Ba3CaTe2Se2 in Ima2
functional: AM05
remark: doubtful: it includes the strain energy of another functional's geometry
enthalpy of formation: -1.97 eV per atom

MgAuAs in P63/mmc
functional: revTPSS
remark: doubtful
average DOS within approximately ±0.2 eV of the Fermi level: 0.255 states/eV per atom

C6H5N3OS in P21, pressure: 6 GPa
functional: r²SCAN+D3(BJ)
softest optical mode frequency at q = 0 (negative if unstable): 60.68 cm⁻¹

high-temperature La2WO6, (001) biaxial strain, ε = -1.5%
functional: DFT (r2SCAN)
remark: doubtful
directionally averaged hole effective mass (harmonic mean): 2.492 m_e

Ti3Te in Pm-3n, -1% strain applied along the [001] axis
functional: DFT-PBEsol
average DOS within approximately ±0.2 eV of the Fermi level: 1.476 states/eV per atom
strain energy per atom: 1.019 meV/atom
σ (uniaxial, tension positive): -1.804 GPa

2H-TaS2 in P63/mmc, +1% biaxial strain in the (0001) plane, other dimensions held
functional: r²SCAN+D3(BJ)
average DOS within approximately ±0.2 eV of the Fermi level: 0.787 states/eV per atom
strain energy per atom: 3.452 meV/atom
average in-plane normal stress (+ tensile, − compressive): 2.703 GPa

Ba3RhC3N3 in P63/m, pressure: 4 GPa
functional: hybrid DFT (HSE06)
calculated minimum vertical band gap: 1.714 eV

V2CTe in P63/mmc
functional: hybrid DFT (HSE06)
remark: without LO-TO splitting
highest-frequency Γ mode without LO–TO splitting: 630 cm⁻¹